Computed values

* α-Al2O3 [R-3c], Ga on Al's site next to Ti on Al's site: PBE0 (remark: some electrons of Ga_Al(-2) may be the host's own) binding energy (positive if they attract) (Ga_Al(-2) + Ti_Al(-1) → Ga_Al–Ti_Al(-3)) -0.58 eV
* C54 TiSi2 [Fddd, No. 70], La as a dilute alloying solute: r2SCAN (remark: it replaces Ti) heat of solution at saturation 5.33 eV, change of volume 26.0 Å³ per solute atom
* LaLu0.5Rh0.5O3 [Pnma, No. 62], randomly mixed alloy: r2SCAN formation energy -3.07 eV per atom
* (131) Y6S5 surface [C2/m, No. 12], outermost layer Y6S5, subsurface Y6S5: r2SCAN tensile surface stress averaged over directions 1.5 N/m
* (001) Ga2Al3O8 surface [C2/m, No. 12], outermost layer Ga, subsurface 4 O: r2SCAN work function 8.77 eV
* L12 MgAg3 [Pm-3m], (111) surface, ending in MgAg3 over MgAg3: r2SCAN tensile surface stress averaged over directions 1.1 N/m
* β-Ga2O3 [C2/m], F on O's site next to Fe on Ga's site: HSE06 net spin moment (charge +2) 4 μB, net spin moment (charge +1) 5 μB, net spin moment (charge 0) 4 μB
* Cu2S [P43212, No. 96], Cr(Cu): r²SCAN with HSE06 band edges transition level above valence band (+1/0) 0.96 eV, transition level below conduction band (+1/0) 0.78 eV
* (010) LiB6C surface [Amm2, No. 38], outermost layer Li, subsurface 2 B: r2SCAN outer atoms move out from slab middle (Li) 0.16 Å
* SrMg2As2 [P-3m1], (10-12) surface, ending in As over Mg, from the bulk band edges: r²SCAN+rVV10 electron affinity 2.91 eV
* KSi2P3 [C2/c, No. 15], V(Si), site 4e, (x, y, z) = (0, 0.06, 0.25), μ limit with the lowest defect E_form: r²SCAN with HSE06 band edges (remark: further charges may be stable) formation energy with Fermi level in mid gap 1.66 eV
* K2ZrGe2O7 [C2/c, No. 15], Al(Ge): r²SCAN with HSE06 band edges (remark: further charges may be stable) transition level above valence band (0/-1) 1.89 eV, transition level below conduction band (0/-1) 4.05 eV
* GeAsSe [Pnna, No. 52], As_Ge + Ge_As antisite pair, charge: 0: r²SCAN+rVV10 energy to exchange two nearby atoms 1.13 eV
* InGaS3 [Cmc21, No. 36], V(Ga), defect formation energy minimized over growth conditions: r²SCAN+rVV10 with HSE06 band edges (remark: further charges may be stable) formation energy with Fermi level at valence band top (charge -3) 7.53 eV
* (01-12) Sr4PdO6 surface [R-3c, No. 167], outermost layer a half layer of Sr, subsurface O, from the bulk band edges: HSE06 electron affinity -0.35 eV
* SrLaPd4In2 [P-6m2], (10-11) surface, ending in Pd over Pd: r2SCAN work function 4.10 eV
* (001) CdIn2GeAs4 surface [I-42m, No. 121], outermost layer a half layer of In, subsurface 2 As, from the bulk band edges: r²SCAN+rVV10 ionization energy 4.63 eV
* C-type Dy2O3, Al(Dy), 8a position with (x, y, z) = (0, 0, 0): r²SCAN with HSE06 band edges (remark: further charges may be stable) emission width at 300 K (electron capture at charge +1) 0.72 eV
* WMoS4 [P-6m2], Co on W's site: r²SCAN+rVV10 with HSE06 band edges transition level above valence band (0/-1) 0.85 eV, transition level below conduction band (0/-1) 0.52 eV, transition level above valence band (-1/-2) 1.07 eV, transition level below conduction band (-1/-2) 0.30 eV
* red ZnP2, V(P), on the 8b lattice site at 0.01, 0.02, 0.37: DD-RSH-CAM transition level above valence band (+1/0) 1.12 eV, transition level below conduction band (+1/0) 1.03 eV, transition level above valence band (0/-1) 1.20 eV, transition level below conduction band (0/-1) 0.96 eV
* α-quartz SiO2 [P3221, No. 154], nearest-neighbor C(Si)–Al(Si) pair: HSE06 (remark: some electrons of C_Si(-2) may be the host's own; the host may rearrange around C_Si(-2)) binding energy (positive if they attract) (Fermi level at the conduction band's bottom) 0.10 eV
* Ba3P6O6N8 [P-3, No. 147], C(O): HSE06 (remark: further charges may be stable) transition level above valence band (+4/+3) 0.02 eV, transition level below conduction band (+4/+3) 6.00 eV, transition level above valence band (+3/+2) 0.29 eV, transition level below conduction band (+3/+2) 5.73 eV, transition level above valence band (+2/+1) 0.87 eV, transition level below conduction band (+2/+1) 5.16 eV
* monoclinic ZrO2, nearest-neighbor Sr(Zr)–Al(Zr) pair: r2SCAN (remark: the host may rearrange around Al_Zr–Sr_Zr(0); the host may rearrange around Al_Zr–Sr_Zr(-1)) transition level above valence band (0/-1) 0.07 eV
* BiScO4 [Cmmm, No. 65], Bi(i): DD-RSH-CAM (remark: further charges may be stable) transition level above valence band (+5/+3) 1.47 eV, transition level below conduction band (+5/+3) 1.19 eV, transition level above valence band (+3/0) 2.52 eV, transition level below conduction band (+3/0) 0.14 eV